{"compound": "clean Si(001)-(2×1) with one C substituted at the closest like top-layer site that is not bonded to the reaction site", "system": "reaction SiH4(g) → SiH3* + H* (dissociative adsorption) at the two atoms of one dimer (bare Si and bare Si), 2.36 nm² cell", "method": "HSE06-D3(BJ)//r2SCAN+rVV10", "remark": "not checked against measurements", "binding energy before reaction (negative if bound) [eV]": -0.46, "ΔE_rxn from the separated reactants to the product [eV]": -2.35}
{"compound": "Ru(0001)-(2×2) with 0.25 ML of O in hcp sites", "system": "C atom (bonded to O and Co, and to 3 Ru of the surface; one of 2 alike) of intact adsorbed CoCp(CO)2, coverage 0.99 per nm²", "method": "r2SCAN ΔSCF on r2SCAN+rVV10 geometries", "remark": "not checked against measurements", "C 1s CLS (ref. C bonded to O and Co in gaseous Co(C5H5)(CO)2, work function of the adsorbate-free surface added) [eV]": -2.22, "initial-state part of the C 1s shift (relative to C bonded to O and Co in gaseous CoCp(CO)2, after adding the adsorbate-free surface's work function) [eV]": 1.09, "final-state (screening) part of the C 1s shift (relative to C bonded to O and Co in gaseous CoCp(CO)2, after adding the adsorbate-free surface's work function) [eV]": -3.31}
{"compound": "selenium occupying one tungsten site in a single layer of 2H-WSe2 in vacuum with both in-plane lattice constants reduced by 2%", "method": "r2SCAN+rVV10", "stable charge state at midgap Fermi level [e]": 0.00}
{"compound": "AlHMe2 adsorbed on amorphous SiO2 with 4.1 OH per nm²", "system": "coverage 0.69 per nm², reacted: split into AlC2H6 (on O) and H (on Si), 1 Al-H bond opened", "method": "r2SCAN+rVV10", "remark": "this method missed its lab check; one small patch, and a learned potential made the glass; counts from the monomer, though the vapour can be largely dimers; the surface is metastable, as it has a lower form; other products may be lower", "reactive adsorption energy relative to the gas-phase molecule (negative = exothermic) [eV]": -2.16}
{"compound": "tetragonal (P42/nmc) Hf0.5Zr0.5O2 with La on 6.25% of the cation sites and Ta on 6.25% of the cation sites", "system": "stress-free, one quasi-random Hf14Zr14La2Ta2O64 cell", "method": "r2SCAN+rVV10", "average effective coordination number of La": 7.8, "d_mean(La), bond length [Å]": 2.415, "average effective coordination number of Hf": 6.5, "d_mean(Hf), bond length [Å]": 2.130, "average effective coordination number of Zr": 6.7, "d_mean(Zr), bond length [Å]": 2.158}
{"compound": "amorphous Ga-Zn oxide (Ga:Zn = 1:1)", "system": "H atom (neighbours Ga at 1.60 Å (which has 3 O), Zn at 2.03 Å (4 O); nearest O at 2.52 and 2.71 Å) at an O vacancy holding one H (charge 0; as H on metal; the missing O was bonded to 2 Ga and 1 Zn; nearest metals Zn at 1.9 Å, Ga at 1.9 Å, Ga at 2.3 Å, Zn at 3.3 Å and Ga at 3.3 Å)", "method": "HSE06 on r2SCAN geometries", "remark": "a learned potential made the glass; this form is never the stable one in HSE06", "spin-up minus spin-down s-electron count in the atomic PAW sphere [electrons]": 0.002}
{"compound": "near-interfacial V_O defect with one H atom added, a-HfO2 on a-In2O3", "system": "2.0 Å into the amorphous HfO2 from interface 1", "method": "DFT (r2SCAN)", "remark": "one site in one model; a lower structure may be missing; the passivant doesn't stay bonded at the defect; not checked against measurements", "H binding energy with EF at the valence band edge of a-In2O3 (free-atom reference, positive = bound) [eV]": 5.03, "Eb(H) at EF = midgap of a-In2O3 (vs. free H atom, Eb > 0 means bound) [eV]": 4.47, "H binding energy with EF at the conduction band edge of a-In2O3 (free-atom reference, positive = bound) [eV]": 3.91}
{"compound": "Pt-Al compound Pt2Al3", "space_group": "P-3m1", "system": "oxygen displaced off-center from the platinum lattice site", "method": "DFT-PBEsol", "remark": "not checked against measurements", "relative formation energy of O (most stable site = 0) under extreme Pt-rich conditions, at which a native defect forms at no energy cost [eV]": 0.00, "relative formation energy of O (most stable site = 0) under extreme Al-rich conditions, at which a native defect forms at no energy cost [eV]": 0.00, "formation energy relative to the most stable O site, at the midpoint of the chemical potential range [eV]": 0.00}
{"compound": "amorphous InGaZnO4 (cooled at 3 K/ps)", "system": "13 O atoms (those within 4 Å of the defect) at an O vacancy (charge 0; the missing O was bonded to 2 In and 1 Zn; nearest metals Zn at 1.6 Å, In at 1.9 Å, In at 1.9 Å, Ga at 3.3 Å and Zn at 3.6 Å)", "method": "DFT (r2SCAN)", "remark": "not checked against measurements; a learned potential made the glass", "initial-state contribution to the mean oxygen 1s binding-energy shift from the same atoms in the absence of the defect [eV]": 0.03}
{"compound": "Zr impurity at the Σ9 (221)[1-10] symmetric tilt grain boundary in body-centered cubic Mo", "system": "one solute atom per 0.89 nm²", "method": "DFT (r2SCAN)", "remark": "only its sign was checked against measurements", "Rice-Wang change in work of separation per solute atom, solute at its most stable site on either fracture surface (negative if embrittling) [eV]": 0.23, "change in work of separation per unit area (solute at its most stable site on either fracture surface) [J/m^2]": 0.04}
{"compound": "sinoite (N2OSi2)", "system": "O monovacancy neighboring an O monovacancy (VO–VO), charge +1, spin 1/2, about Cs symmetry, nucleus: O with 2 Si at 1.63 to 1.64 Å, 3.68 Å from the atom with the most spin, mean of 2 alike", "method": "DD-PBE0 on HSE06 geometries", "remark": "this charge is never the stable one", "isotropic hyperfine interaction with the oxygen-17 nucleus [MHz]": -3.06, "anisotropic part b of the ¹⁷O hyperfine interaction (A∥ = a_iso + 2b) [MHz]": -0.41, "e²qQ/h for ¹⁷O [MHz]": -5.78, "local spin population from Voronoi analysis [electrons]": 0.002}
{"compound": "gas-phase dissociative attachment (e + Mn(OH)2 → OH + Mn(OH)⁻)", "method": "r2SCAN-D4//ωB97X-D3(BJ)", "remark": "not checked against measurements", "thermodynamic energy threshold E_thr at 0 K [eV]": 3.53}
{"compound": "dissociative ionization of gaseous C2F3Br into C2F3 + Br⁺ + 2 e⁻ by electron impact", "system": "parent molecule: bromotrifluoroethylene", "method": "r2SCAN-D4//ωB97X-D3(BJ)", "thermodynamic energy threshold E_thr at 0 K [eV]": 15.22}
{"compound": "Cl at the asymmetric grain boundary (Σ75, 52.2°, (3 -4 0)/(2 -11 10)) in face-centered cubic Cu", "system": "lowest arrangement found, 4.17 solute atoms per nm²", "method": "LAK + Landauer transport", "remark": "the same calculation in r2SCAN missed its lab check on pure metals' clean boundaries; the solute changed the boundary's structure", "change in specific resistance relative to the clean grain boundary [fΩ m²]": 0.63, "area-specific resistance [fΩ m²]": 0.832, "average reflection probability R [%]": 49.2, "conductance per area from the Landauer formula [×10¹⁵ S/m²]": 0.5921}
{"compound": "gaseous ZnMe(iPr)⁺", "system": "doublet, cation of: isopropyl(methyl)zinc", "method": "ωB97X-D3(BJ)", "shortest Zn–C bond length (central atom to ligand) [Å]": 1.942, "longest Zn–C distance from the central atom to a ligand [Å]": 2.160, "C–Zn–C interatomic angle [°]": 179}
{"compound": "α-Al2O3", "system": "C replacing Al neighboring H in an interstitial position (C_{Al}–H_{i}), charge +2, atom: O with 1 H at 1.01 Å and 3 Al at 1.88 to 1.91 Å, 1.0 Å from the defect", "method": "r2SCAN ΔSCF", "remark": "such values missed their lab check", "EB(O 1s) − EB(O 1s, perfect crystal) [eV]": 2.50, "initial-state term of ΔEB(O 1s) (defective minus perfect crystal) [eV]": 2.19, "final-state contribution to the O 1s core-level shift relative to the perfect crystal [eV]": 0.31}